DFT results

With ωB97M(2) with measured sublimation enthalpies and rev-vdW-DF2's formation energy of the solid, we obtain for the reaction Al(CH3CH(CH2)CH3)3(g) + RhH(PF3)4(g) → RhAl(s) + 3 CH3C(CH2)CH3(g) + 4 PF3(g) + 2 H2(g) (remark: the same calculation in ωB97M-V missed its lab check) a reaction enthalpy at 298 K of 2.04 eV.
With PBE0-D3(BJ), we obtain for gaseous ScCp2(CF3) a shortest Sc-C distance (centre to ligand) of 2.247 Å, a longest Sc-C distance (centre to ligand) of 2.472 Å, an intrinsic atomic orbital charge on the central Sc of 1.25 e and a Bader charge on the central Sc of 1.84 e.
Calculations on the reaction cyclo[CCCHCHCH]* → CCHCHCHC* on Mo(110) precovered with 10.7 O per nm² (slab cell with a surface area of 1.12 nm²) with rev-vdW-DF2 (remark: not checked against measurements; the layer rearranges into a higher form than its reference, and a lower one may exist; the layer has a lower arrangement that the search missed) yield a reaction energy (each species adsorbed separately) of -0.41 eV.
With ωB97M-V//ωB97X-D3(BJ), we obtain for gaseous ReI3 (name: rhenium triiodide) (remark: not checked against measurements; probably a little low, as the bonds to iodine come out too short) a vertical electron affinity of 2.55 eV and an anion vertical detachment energy of 3.33 eV.
Calculations on an unsupported 6-cation-layer HfO2 (101) slab cleaved from the tetragonal P42/nmc phase (bare slab with 1 Be replacing Hf in the second cation layer and 1 oxygen vacancy per 45 Å² in-plane cell, indices in the 3.6 × 3.6 × 5.2 Å basis) with r2SCAN+rVV10 (remark: not checked against measurements; the doped film is only metastable; the k-mesh can miss a band edge) yield an ionisation energy (face near the dopants) of 6.31 eV, an ionisation energy (far face) of 7.16 eV, an electron affinity (face near the dopants) of 1.86 eV, an electron affinity (far face) of 2.71 eV and a calculated band gap (counting any surface states) of 4.5 eV.
Calculations on the reaction HfCl4 → HfCl3* + Cl* at a full inhibitor layer of trimethoxy(propyl)silane (bound by Si(nPr)(OMe)3 → SiC6H15O3* + ½ H2; 1.9 per nm²) on bare Ru(0001) (1.57 nm² cell, gas at 10 Pa) with transition-state theory on optB88-vdW//r2SCAN+rVV10 (remark: not checked against measurements; from a constrained structure, not a true saddle; the inhibitors move aside, over an unknown barrier; the top may be a constrained point on the way into the layer; with estimated vibrations) yield a log10 of the net rate per site in s⁻¹, ignoring competing reactions (150 °C) of 0.0, a log10 of the net rate per site in s⁻¹, ignoring competing reactions (250 °C) of 0.1 and a log10 of the net rate per site in s⁻¹, ignoring competing reactions (350 °C) of -0.4.
With HSE06 on r2SCAN geometries, we obtain for an O atom (bonded to 2 In and 1 Ga; 3.53 Å from the defect) at an O vacancy holding one H (charge +1; as H on metal; the missing O was bonded to 3 In and 1 Zn; nearest metals In at 1.8 Å, In at 2.5 Å, In at 2.8 Å, In at 2.9 Å and Zn at 3.0 Å) in low-density a-InGaZnO4 (ρ = 5.53 g/cm³) (remark: such values missed their lab check; a learned potential made the glass) a quadrupole coupling C_Q of ¹⁷O of 5.19 MHz.
With DFT-HSE06, we obtain for F on O's site next to a vacancy of N in Si2N2O in Cmc21 (charge +1, spin 1/2, about C1 symmetry, nucleus: Si with 1 O at 1.62 Å and 3 N at 1.71 to 1.72 Å, 2.92 Å from the atom with the most spin) (remark: this charge is never the stable one) a net spin on the atom (in its Voronoi cell) of 0.008 electrons, a net s spin on the atom (in its PAW sphere) of 0.002 electrons, a net p spin on the atom (in its PAW sphere) of 0.004 electrons and a net d spin on the atom (in its PAW sphere) of 0.002 electrons.
With DFT-r2SCAN, we obtain for the silicon–vacancy complex (Si_Ga–V_As) in zinc-blende GaAs in F-43m (M_tot = 0 μ_B at q = 0, M_tot = 1 μ_B at q = -1) (remark: the same atoms are lower as another defect; other motions may carry the capture; one vibration describes it poorly; such barriers missed their lab check, and real ones can be far lower) a Marcus capture barrier (hole capture at charge -1) of 0.15 eV.
With PBE0-D3(BJ)//ωB97X-D3(BJ), we obtain for gaseous MnO(OH)2 (name: dihydroxooxomanganese) (remark: not checked against measurements; the double hybrid and the other functionals disagree) a vertical electron affinity of 1.30 eV.
With DFT-r2SCAN, we obtain for interstitial Cu in cubic BAs in F-43m (charge +1) an on-site force constant of Cu (in any direction) of 6.2 eV/Å².
Calculations on the initial uptake of tricarbonyl(trimethylenemethane)ruthenium after the inhibitor 3-hexyne (100 Pa; a layer with a one-molecule gap in each cell wherever it stays) on TiSi2(001) (C54, bare) vs. SiO2 (amorphous, 4.1 OH/nm²) (at 10 Pa precursor) with transition-state theory on rev-vdW-DF2//r2SCAN+rVV10 (no better than guessing on published processes) (remark: this method missed its lab check on sticking probabilities; first steps on ideal surfaces, not a film's selectivity; one patch of a glass that a learned potential made; the limits are for a further step that takes 1 s or no time; the reference surface relaxed to a lower form; the slab has a lower form; this approach missed its lab check on selectivity; uptake on TiSi2(001) is rough) yield a lower limit of log10 of the uptake rate on TiSi2(001) over that on SiO2 (150 °C) of 4.6, a lower limit of log10 of the uptake rate on TiSi2(001) over that on SiO2 (250 °C) of 0.9, a lower limit of log10 of the uptake rate on TiSi2(001) over that on SiO2 (350 °C) of -1.4, a upper limit of log10 of the uptake rate on TiSi2(001) over that on SiO2 (150 °C) of 8.7, a upper limit of log10 of the uptake rate on TiSi2(001) over that on SiO2 (250 °C) of 10.3 and a upper limit of log10 of the uptake rate on TiSi2(001) over that on SiO2 (350 °C) of 11.6.